According to HSE06 on r2SCAN+rVV10 geometries, ZrO2 (polar orthorhombic Pca2₁) doped with Zn on 3.12% of the cation sublattice and charge-balanced by vacancies on 1.56% of O sites (-2% biaxial strain relative to the polar phase's (111) plane, lowest-energy orientation for this phase, one Zr31ZnO63 SQS cell) (remark: not checked against measurements) has a highest occupied level relative to that of the polar Pca2_1 film, aligned at the anions of 0.00 eV and a CBM relative to the polar Pca21 film's CBM, anion-aligned of 0.00 eV.